Compound  Symmetry  Functional  Compression modulus [GPa]
AlN2Ti2V  Imm2, no. 44  DFT-PBEsol  191
Cd2Mg2S5Zn  Imm2, no. 44  PET-OMAD-S+D3(BJ) (machine-learned potential)  65
Al4N3P  P-43m, no. 215  PET-MAD-S 1.6 (machine-learned potential)  169
NiV  P4/mmm, no. 123  PET-OMat-S (machine-learned potential)  193